First-principles data

formula, symmetry, case, functional, remark, result
Si2N2O (amorphous), -, "reaction Si-N + HF → Si-F + H-N of one molecule with one Si-N bond, at one 1.75 Å bond picked as typical, with the attacked Si bonded to 2 O and 2 N, and the leaving N to 3 Si at angles of 131° and 132° to the bond", r²SCAN+rVV10, this method missed its lab check on reaction energies; a learned potential made the glass, "ΔGr (T = 25 °C, pi = 1 bar for every gas) 0.44 eV; ΔGr (T = 400 °C, pi = 1 bar for every gas) 1.03 eV; ΔGr (T = 900 °C, pi = 1 bar for every gas) 1.80 eV"
gas-phase dissociation SiMe2(OEt)2 → SiMe(OEt)2 + CH3, -, -, PBE0-D3(BJ)//ωB97X-D3(BJ), not checked against measurements, BDE at 0 K 3.90 eV
gas-phase ion-pair formation e⁻ + InMe2I → InMe2⁺ + I⁻ + e⁻, -, -, r²SCAN-D4//ωB97X-D3(BJ), not checked against measurements, minimum energy thermochemically required for the reaction at 0 K 6.04 eV
Si_i in amorphous Ti42Si8N50, -, "relaxed from the largest voids, mean over sites", r2SCAN, a learned potential made the glass, q_Bader(Si) at the energy minimum 0.69 e; volume enclosed by the zero-flux surfaces around Si at its equilibrium site 15.1 Å3; m_Si at the local minimum 0.0 Bohr magnetons; minimum interatomic distance to Si at its resting site 1.93 Å
amorphous In-Zn-O with In:Zn = 1:1, -, "O atom (neighbours In at 2.11 Å (which has 5 O), In at 2.30 Å (6 O), In at 2.31 Å (6 O), Zn at 2.45 Å (5 O)), defect-free, quenched sample 2", r²SCAN ΔSCF, not checked against measurements; a learned potential made the glass, oxygen 1s core-level binding energy minus its mean value in the film without defects -0.37 eV
gas-phase reaction e + SF3Br → SF2Br + F⁺ + 2e, -, -, PBE0-D3(BJ)//ωB97X-D3(BJ), not checked against measurements, minimum energy thermochemically required for the reaction at 0 K 21.00 eV
benzene adsorbed on bare monoclinic WO3(001), -, "coverage 0.92 per nm², intact", RPBE-D3//r²SCAN+rVV10, -, adsorption energy (negative if bound) -0.62 eV
4H-SiC, "P63mc, hexagonal", "nitrogen interstitial, net spin 0 μB at charge +1 and 1 μB at charge 0", HSE06, such values missed their lab check, "Franck–Condon energy EFC in final charge state +1, from the ground-state geometry of initial charge state 0 0.45 eV; electron–phonon coupling strength (Huang–Rhys factor) in charge state +1, from the geometry of charge state 0 5.9; effective vibrational energy ħΩ of the charge +1 state along the +1/0 configuration coordinate 69 meV; Franck–Condon energy EFC in final charge state 0, from the ground-state geometry of initial charge state +1 0.49 eV; electron–phonon coupling strength (Huang–Rhys factor) in charge state 0, from the geometry of charge state +1 6.2; effective vibrational energy ħΩ of the charge 0 state along the +1/0 configuration coordinate 74 meV"
gas-phase reaction Hf(CH3O)(MeCp)2(CH3) + SiH3NHSiH3 → Hf(N(SiH3)2)(MeCp)2(CH3) + CH3OH, -, second reactant: a molecular model of an imide bridge; surface modeled: silicon nitride, ωB97X-D3(BJ), -, "activation entropy ΔS‡ at 298 K and 1 bar for the singlet pathway from isolated reactants -237.8 J/(mol K); ΔZPE‡ (singlet, relative to separated reactants) 3.0 kJ mol⁻¹"
gaseous VOF3, -, "from the crystal with space group P21/c, 4 formula units per primitive cell", rev-vdW-DF2, -, electric dipole moment 0.46 D; harmonic wavenumber of the lowest-frequency vibrational mode 198 cm⁻¹
LaF3(0001) surface, -, "reaction La(hfac)2* + F* → La vacancy + LaF(hfac)2(g) at a top La atom (originally bonded to 9 F), 1.33 nm² cell", r²SCAN+rVV10, not checked against measurements; a state may be metastable, etch product desorption energy 6.06 eV
gaseous Sb(CF3)Cl2, -, name: dichloro(trifluoromethyl)antimony, binary-encounter-Bethe (BEB) theory on Hartree-Fock orbitals with an ωB97M-V threshold, not checked against measurements, Maxwellian electron-impact ionization rate coefficient at Te = 2 eV 1.8e-16 m³/s; Maxwellian electron-impact ionization rate coefficient at Te = 3 eV 1.7e-15 m³/s; Maxwellian electron-impact ionization rate coefficient at Te = 5 eV 1.3e-14 m³/s; Maxwellian electron-impact ionization rate coefficient at Te = 10 eV 7.9e-14 m³/s
gas-phase reaction Hf(NMe2)3(StBu) → Hf(NMe2)3(SH) + Me2C=CH2, -, -, transition-state theory on PBE0-D3(BJ), not checked against measurements, log10 k∞ (s⁻¹) at 200 °C -8.7; log10 k∞ (s⁻¹) at 300 °C -4.6; log10 k∞ (s⁻¹) at 400 °C -1.8
Cl-covered Si(001)-2×1, -, "reaction Ge2H6(g) + Cl* → GeH3* + GeH3Cl(g) (exchange with a surface group; the two bonds swap partners) at a surface Si atom, 2.36 nm² cell", RPBE//r²SCAN+rVV10, not checked against measurements; includes a rearrangement after desorption; other bonds change too; the product isn't quite the equation's, E_des (product) -1.23 eV
the reaction NH3* + F* → NH2* + HF* on Rh(111), -, -, optB88-vdW//rev-vdW-DF2, the same calculation in rev-vdW-DF2 missed its lab check; a lower minimum lies just before the saddle, barrier height from the separately adsorbed reactants 0.71 eV
bare Ru(0001) surface, -, "reaction Ru(EtCp)2 → C14H17Ru* + H* (by C-H scission; Ru(EtCp)2 = bis(ethylcyclopentadienyl)ruthenium) at a full inhibitor layer of bis(dimethylamino)dimethylsilane (bound by SiMe2(NMe2)2 → SiC6H17N2* + ½ H2; 1.9 per nm²), less one molecule per cell,, 1.57 nm² cell, gas at 10 Pa", transition-state theory on r²SCAN+rVV10, not checked against measurements; an unconfirmed saddle; with estimated vibrations, "Arrhenius activation energy of the reaction from the adsorbed state at 250 °C 0.19 eV; log10(ν / s⁻¹) of the reaction out of the adsorbed state at 250 °C 12.8; log10 of the surface reaction rate constant relative to the adsorbed state, k in s⁻¹, T = 250 °C 11.0; log10 of the back-reaction rate constant in s⁻¹ at 250 °C 9.6; lg of the reactive collision probability at the surface at 250 °C 0.0"